An O atom (bonded to 2 In and 2 Zn; 2.88 Å from the defect) at an O vacancy (charge 0; the missing O was bonded to 1 In, 1 Ga and 2 Zn; nearest metals Zn at 1.8 Å, Ga at 1.9 Å, In at 2.0 Å, Zn at 2.5 Å and Zn at 3.7 Å) in amorphous InGaZnO4 (cooled at 270 K/ps) was studied in DFT-r2SCAN (remark: such values missed their lab check; a learned potential made the glass), where its C_Q(¹⁷O) equals 1.97 MHz and its electric field gradient asymmetry parameter equals 0.53.